Simulation summary

r2SCAN+rVV10 predicts that Tl3Sc2PuTe6 (C2/m) has a mean electron effective mass of 11.00 electron masses. r2SCAN gives Ag2InGa2 (C2/m) an interband ε2 (0.5 eV) of 56, an interband ε2 (0.75 eV) of 45, an interband ε2 (1 eV) of 41, an interband ε2 (1.25 eV) of 38, an interband ε2 (1.5 eV) of 31 and an interband ε2 (2 eV) of 25. r2SCAN + spin-orbit coupling predicts that Mg2KCs2H7 (No. 139) has a valence spin splitting of 0.00 meV, a valence spin splitting coefficient α of 0.00 eV Å, a conduction spin splitting of 0.00 meV and a conduction spin splitting coefficient α of 0.00 eV Å. r2SCAN gives copper chromium disulfide (CuCrS2) (No. 156) an electrons per atom (filled shells, Cu 3d) of 9.7, a band centre from the valence band top (filled shells, Cu 3d) of -2.06 eV, an electrons per atom (filled shells, Cr 3d) of 4.7, a band centre from the valence band top (filled shells, Cr 3d) of -2.69 eV, an electrons per atom (filled shells, S 3p) of 4.8 and a band centre from the valence band top (filled shells, S 3p) of -4.06 eV. r2SCAN predicts that La3Rh2Pd2Ge4 (Immm) has a permittivity at 633 nm (ε1) of -1.6 and a permittivity at 633 nm (ε2) of 10. r2SCAN predicts that GaIn2Pd8 (No. 71) has a nearest neighbours (Pd–Ga) of 2.44 Å, a nearest neighbours (Pd–In) of 2.72 Å and a nearest neighbours (Pd–Pd) of 2.77 Å. r2SCAN+rVV10 predicts that Ca2NaBr5 (No. 63) has a distance to the next valence band of 0.22 eV. r2SCAN gives GaCrNbC (No. 187) a quadrupole coupling size (Cr) of 3.87 MHz, a highest NQR line (Cr) of 1.93 MHz, a field gradient Vzz (C) of 0.30 ×10²¹ V/m² and a field gradient's asymmetry (C) of 0.00. r2SCAN predicts that Zn2MoO4(TeO3) (P21) has an electrons per atom (filled shells, Zn 3d) of 9.9, a band centre from the valence band top (filled shells, Zn 3d) of -3.92 eV, an electrons per atom (filled shells, Mo 4d) of 3.4, a band centre from the valence band top (filled shells, Mo 4d) of -3.94 eV, an electrons per atom (filled shells, Te 5s) of 1.4 and a band centre from the valence band top (filled shells, Te 5s) of -7.68 eV. r2SCAN predicts that Sn3Pt2MgCa2 (No. 8) has an elastic constant (C46) of 1.8 GPa. r2SCAN+rVV10 predicts that Ge3As2P (No. 12) has a volume of 23 Å³ per atom. r2SCAN gives In3Zr2Mg3 (No. 47) an elastic constant (C11) of 137 GPa, an elastic constant (C12) of 39.0 GPa, an elastic constant (C13) of 52.5 GPa, an elastic constant (C22) of 134 GPa, an elastic constant (C23) of 44.1 GPa and an elastic constant (C33) of 139 GPa.